DFT results

## orthorhombic intermetallic La3CoAg2 (Cmmm)
DFT-r2SCAN results
per-atom electron population of the occupied La(5d) states: 2.3
lanthanum 5d band centre (filled states only, Fermi level at zero): -1.60 eV
per-atom electron population of the occupied La(4f) states: 0.2
lanthanum 4f band centre (filled states only, Fermi level at zero): -1.26 eV
per-atom electron population of the occupied Co(3d) states: 8.0
cobalt 3d band centre (filled states only, Fermi level at zero): -1.62 eV

## La2NiCu3Ge4 (P-4m2)
DFT-r2SCAN results
per-atom electron population of the occupied La(5d) states: 2.3
lanthanum 5d band centre (filled states only, Fermi level at zero): -2.70 eV
per-atom electron population of the occupied La(4f) states: 0.2
lanthanum 4f band centre (filled states only, Fermi level at zero): -1.89 eV
per-atom electron population of the occupied Ni(3d) states: 8.9
nickel 3d band centre (filled states only, Fermi level at zero): -1.72 eV

## orthorhombic BiYCaSrO6 (P222)
DFT-r2SCAN results
per-atom electron population of the occupied O(2p) states: 5.1
barycentre of the filled part of the O 2p band referenced to the valence band edge Ev: -1.37 eV

## tetragonal intermetallic Nb2WRh (P4/mmm)
DFT-r2SCAN results
per-atom electron population of the occupied Nb(4d) states: 4.1
niobium 4d band centre (filled states only, Fermi level at zero): -2.90 eV
per-atom electron population of the occupied W(5d) states: 5.0
tungsten 5d band centre (filled states only, Fermi level at zero): -2.55 eV
per-atom electron population of the occupied Rh(4d) states: 8.2
rhodium 4d band centre (filled states only, Fermi level at zero): -3.37 eV

## monoclinic La4Au5Ge2 (lanthanum gold germanide) (P2/m)
DFT-r2SCAN results
per-atom electron population of the occupied Ge(4s) states: 1.4
germanium 4s band centre (filled states only, Fermi level at zero): -8.53 eV
per-atom electron population of the occupied Ge(4p) states: 2.9
germanium 4p band centre (filled states only, Fermi level at zero): -2.65 eV

## hexagonal Y3IrIn3Ge2 (yttrium iridium indium germanide) (P-62m)
DFT-r2SCAN results
per-atom electron population of the occupied Y(4d) states: 2.1
yttrium 4d band centre (filled states only, Fermi level at zero): -2.75 eV
per-atom electron population of the occupied Ir(5d) states: 8.1
iridium 5d band centre (filled states only, Fermi level at zero): -2.93 eV
per-atom electron population of the occupied In(5s) states: 1.0
indium 5s band centre (filled states only, Fermi level at zero): -6.73 eV

## tetragonal intermetallic Mg4Zn3In (P4/mmm)
DFT-r2SCAN results
per-atom electron population of the occupied Zn(3d) states: 10
zinc 3d band centre (filled states only, Fermi level at zero): -7.66 eV
per-atom electron population of the occupied In(5s) states: 1.7
indium 5s band centre (filled states only, Fermi level at zero): -5.95 eV
per-atom electron population of the occupied In(5p) states: 3.7
indium 5p band centre (filled states only, Fermi level at zero): -2.95 eV

## La3Ge2S8I (C2/c)
r2SCAN+rVV10 results
per-atom electron population of the occupied La(5d) states: 1.7
per-atom electron population of the occupied La(4f) states: 0.2
barycentre of the filled part of the La 4f band referenced to the valence band edge Ev: -1.45 eV
per-atom electron population of the occupied Ge(4s) states: 1.2
barycentre of the filled part of the Ge 4s band referenced to the valence band edge Ev: -9.99 eV
per-atom electron population of the occupied Ge(4p) states: 2.2

## orthorhombic K2BO3H (Pnma)
DFT-r2SCAN results
per-atom electron population of the occupied K(3p) states: 6.0
barycentre of the filled part of the K 3p band referenced to the valence band edge Ev: -12.19 eV
per-atom electron population of the occupied H(1s) states: 0.4
barycentre of the filled part of the H 1s band referenced to the valence band edge Ev: -6.89 eV
per-atom electron population of the occupied B(2p) states: 1.1
barycentre of the filled part of the B 2p band referenced to the valence band edge Ev: -3.87 eV

## Be(H2PO2)2 (P41212)
r2SCAN+rVV10 results
per-atom electron population of the occupied H(1s) states: 1.0
barycentre of the filled part of the H 1s band referenced to the valence band edge Ev: -3.83 eV
per-atom electron population of the occupied P(3p) states: 1.9
barycentre of the filled part of the P 3p band referenced to the valence band edge Ev: -4.89 eV
per-atom electron population of the occupied O(2p) states: 5.0
barycentre of the filled part of the O 2p band referenced to the valence band edge Ev: -2.50 eV

## Nb3O2Cl5 (Pnnm)
DFT-r2SCAN results
per-atom electron population of the occupied Nb(4d) states: 3.4
barycentre of the filled part of the Nb 4d band referenced to the valence band edge Ev: -2.98 eV
per-atom electron population of the occupied O(2p) states: 4.8
barycentre of the filled part of the O 2p band referenced to the valence band edge Ev: -4.95 eV
per-atom electron population of the occupied Cl(3p) states: 5.3
barycentre of the filled part of the Cl 3p band referenced to the valence band edge Ev: -4.45 eV

## rhombohedral Zr7PS12 (R-3)
DFT-r2SCAN results
per-atom electron population of the occupied Zr(4d) states: 2.7
per-atom electron population of the occupied P(3p) states: 4.0
phosphorus 3p band centre (filled states only, Fermi level at zero): -3.86 eV
per-atom electron population of the occupied S(3p) states: 4.6
sulfur 3p band centre (filled states only, Fermi level at zero): -3.42 eV

## tetragonal intermetallic Zr5Ru4Rh (P4/mmm)
DFT-r2SCAN results
per-atom electron population of the occupied Zr(4d) states: 2.9
zirconium 4d band centre (filled states only, Fermi level at zero): -3.09 eV
per-atom electron population of the occupied Ru(4d) states: 7.4
ruthenium 4d band centre (filled states only, Fermi level at zero): -2.91 eV
per-atom electron population of the occupied Rh(4d) states: 8.3
rhodium 4d band centre (filled states only, Fermi level at zero): -3.40 eV

## orthorhombic Rb2MgSe2 (rubidium magnesium selenide) (Ibam)
r2SCAN+rVV10 results
per-atom electron population of the occupied Rb(4p) states: 6.0
barycentre of the filled part of the Rb 4p band referenced to the valence band edge Ev: -10.60 eV
per-atom electron population of the occupied Se(4p) states: 5.4
barycentre of the filled part of the Se 4p band referenced to the valence band edge Ev: -1.05 eV

## Ba3Ag2As4 (C2/m)
r2SCAN+rVV10 results
per-atom electron population of the occupied Ba(5p) states: 6.0
barium 5p band centre (filled states only, Fermi level at zero): -13.57 eV
per-atom electron population of the occupied Ag(4d) states: 9.8
silver 4d band centre (filled states only, Fermi level at zero): -5.07 eV
per-atom electron population of the occupied As(4s) states: 1.8
arsenic 4s band centre (filled states only, Fermi level at zero): -10.52 eV

## orthorhombic Rb2AcReN4 (rubidium actinium rhenium nitride) (Pmn21)
DFT-r2SCAN results
per-atom electron population of the occupied Rb(4p) states: 5.9
barycentre of the filled part of the Rb 4p band referenced to the valence band edge Ev: -11.07 eV
per-atom electron population of the occupied Ac(6d) states: 1.4
barycentre of the filled part of the Ac 6d band referenced to the valence band edge Ev: -2.35 eV
per-atom electron population of the occupied Ac(5f) states: 0.4
barycentre of the filled part of the Ac 5f band referenced to the valence band edge Ev: -1.92 eV

## tetragonal BaAgZnGe2 (barium silver zinc germanide) (I-4m2)
DFT-r2SCAN results
per-atom electron population of the occupied Ba(5p) states: 6.0
barium 5p band centre (filled states only, Fermi level at zero): -13.45 eV
per-atom electron population of the occupied Ag(4d) states: 9.8
silver 4d band centre (filled states only, Fermi level at zero): -5.06 eV
per-atom electron population of the occupied Zn(3d) states: 10
zinc 3d band centre (filled states only, Fermi level at zero): -7.45 eV

## rhombohedral CsBiZn2Cl8 (cesium bismuth zinc chloride) (R-3)
r2SCAN+rVV10 results
per-atom electron population of the occupied Cs(5p) states: 6.0
barycentre of the filled part of the Cs 5p band referenced to the valence band edge Ev: -6.01 eV
per-atom electron population of the occupied Bi(6s) states: 2.0
barycentre of the filled part of the Bi 6s band referenced to the valence band edge Ev: -9.21 eV
per-atom electron population of the occupied Bi(6p) states: 1.8
per-atom electron population of the occupied Zn(3d) states: 10

## rhombohedral PtK2Te3O12 (R-3m)
DFT-r2SCAN results
per-atom electron population of the occupied Te(5p) states: 1.2
barycentre of the filled part of the Te 5p band referenced to the valence band edge Ev: -6.67 eV
per-atom electron population of the occupied O(2p) states: 5.0
barycentre of the filled part of the O 2p band referenced to the valence band edge Ev: -3.42 eV

## monoclinic Pd3CrTe8 (palladium chromium telluride) (C2/m)
r2SCAN+rVV10 results
per-atom electron population of the occupied Te(5p) states: 4.2
tellurium 5p band centre (filled states only, Fermi level at zero): -3.22 eV

## rhombohedral cesium hexafluorobismuthate (R-3)
DFT-r2SCAN results
per-atom electron population of the occupied Cs(5p) states: 6.0
barycentre of the filled part of the Cs 5p band referenced to the valence band edge Ev: -3.06 eV
per-atom electron population of the occupied Bi(6s) states: 0.9
barycentre of the filled part of the Bi 6s band referenced to the valence band edge Ev: -7.26 eV
per-atom electron population of the occupied Bi(6p) states: 0.8
barycentre of the filled part of the Bi 6p band referenced to the valence band edge Ev: -2.74 eV

## monoclinic C12H14N6O (Cc)
r2SCAN+rVV10 results
per-atom electron population of the occupied C(2p) states: 2.8
barycentre of the filled part of the C 2p band referenced to the valence band edge Ev: -4.49 eV
per-atom electron population of the occupied H(1s) states: 0.7
barycentre of the filled part of the H 1s band referenced to the valence band edge Ev: -5.80 eV
per-atom electron population of the occupied O(2p) states: 4.4
barycentre of the filled part of the O 2p band referenced to the valence band edge Ev: -3.49 eV

## monoclinic Sn6Te3Se2S (C2/m)
r2SCAN+rVV10 results
per-atom electron population of the occupied Sn(5s) states: 1.9
tin 5s band centre (filled states only, Fermi level at zero): -6.59 eV
per-atom electron population of the occupied Sn(5p) states: 1.8
per-atom electron population of the occupied Te(5s) states: 1.8
tellurium 5s band centre (filled states only, Fermi level at zero): -11.89 eV
per-atom electron population of the occupied Te(5p) states: 4.3

## YCo2RhSi2 (Imma)
DFT-r2SCAN results
per-atom electron population of the occupied Y(4d) states: 2.1
yttrium 4d band centre (filled states only, Fermi level at zero): -2.74 eV
per-atom electron population of the occupied Co(3d) states: 8.0
cobalt 3d band centre (filled states only, Fermi level at zero): -1.86 eV
per-atom electron population of the occupied Rh(4d) states: 8.4
rhodium 4d band centre (filled states only, Fermi level at zero): -3.15 eV

## rhombohedral Tl3VF6 (thallium vanadium fluoride) (R-3m)
r2SCAN+U results
per-atom electron population of the occupied Tl(6s) states: 1.8
barycentre of the filled part of the Tl 6s band referenced to the valence band edge Ev: -3.86 eV
per-atom electron population of the occupied Tl(6p) states: 0.4
barycentre of the filled part of the Tl 6p band referenced to the valence band edge Ev: -4.81 eV
per-atom electron population of the occupied V(3d) states: 2.9
barycentre of the filled part of the V 3d band referenced to the valence band edge Ev: -2.28 eV

## tetragonal RbTlSe2H2 (I4/m)
r2SCAN+rVV10 results
per-atom electron population of the occupied Rb(4p) states: 6.0
barycentre of the filled part of the Rb 4p band referenced to the valence band edge Ev: -10.52 eV
per-atom electron population of the occupied Tl(6s) states: 1.9
barycentre of the filled part of the Tl 6s band referenced to the valence band edge Ev: -4.41 eV
per-atom electron population of the occupied Tl(6p) states: 1.0
per-atom electron population of the occupied H(1s) states: 0.6

## orthorhombic Cs2CoPt2Se4 (cesium cobalt platinum selenide) (Fmmm)
r2SCAN+rVV10 results
per-atom electron population of the occupied Cs(5p) states: 6.0
barycentre of the filled part of the Cs 5p band referenced to the valence band edge Ev: -9.15 eV
per-atom electron population of the occupied Co(3d) states: 7.7
barycentre of the filled part of the Co 3d band referenced to the valence band edge Ev: -1.60 eV
per-atom electron population of the occupied Pt(5d) states: 8.8
barycentre of the filled part of the Pt 5d band referenced to the valence band edge Ev: -2.99 eV

## orthorhombic NiV2Te5 (nickel vanadium telluride) (Cmcm)
r2SCAN+rVV10 results
per-atom electron population of the occupied Ni(3d) states: 8.9
nickel 3d band centre (filled states only, Fermi level at zero): -2.17 eV
per-atom electron population of the occupied V(3d) states: 3.9
vanadium 3d band centre (filled states only, Fermi level at zero): -1.78 eV
per-atom electron population of the occupied Te(5s) states: 1.9
tellurium 5s band centre (filled states only, Fermi level at zero): -11.33 eV

## monoclinic K2PtRh2O6 (potassium platinum rhodium oxide) (C2/m)
DFT-r2SCAN results
per-atom electron population of the occupied K(3p) states: 5.9
barycentre of the filled part of the K 3p band referenced to the valence band edge Ev: -13.72 eV
per-atom electron population of the occupied Pt(5d) states: 7.7
barycentre of the filled part of the Pt 5d band referenced to the valence band edge Ev: -4.16 eV
per-atom electron population of the occupied Rh(4d) states: 7.3
barycentre of the filled part of the Rh 4d band referenced to the valence band edge Ev: -2.23 eV

## monoclinic Y4NiSb (yttrium nickel antimonide) (P21/m)
DFT-r2SCAN results
per-atom electron population of the occupied Y(4d) states: 2.1
yttrium 4d band centre (filled states only, Fermi level at zero): -1.61 eV
per-atom electron population of the occupied Ni(3d) states: 8.8
nickel 3d band centre (filled states only, Fermi level at zero): -2.13 eV
per-atom electron population of the occupied Sb(5s) states: 1.5
antimony 5s band centre (filled states only, Fermi level at zero): -9.78 eV

## triclinic C13H18N4O2 (P-1)
r2SCAN+rVV10 results
per-atom electron population of the occupied N(2p) states: 3.2
barycentre of the filled part of the N 2p band referenced to the valence band edge Ev: -4.50 eV

## monoclinic Ca4CeN4 (calcium cerium nitride) (C2/m)
DFT-r2SCAN results
per-atom electron population of the occupied Ce(5d) states: 1.9
barycentre of the filled part of the Ce 5d band referenced to the valence band edge Ev: -1.68 eV
per-atom electron population of the occupied Ce(4f) states: 0.9
barycentre of the filled part of the Ce 4f band referenced to the valence band edge Ev: -0.58 eV
per-atom electron population of the occupied N(2p) states: 4.5
barycentre of the filled part of the N 2p band referenced to the valence band edge Ev: -0.96 eV